Simulation summary

tetragonal AlNb2 (I4/mmm) was studied in PBEsol+DMFT, where its largest lasting moment of a d shell in the paramagnet equals 0.138 μB, its largest instantaneous moment of a d shell equals 1.748 μB and its mass enhancement of the quasiparticles equals 1.114.

LaRu2Si2N (I4/mmm) was studied in PBEsol+DMFT, where its largest lasting moment of a d shell in the paramagnet equals 0.060 μB, its largest instantaneous moment of a d shell equals 1.421 μB and its mass enhancement of the quasiparticles equals 1.108.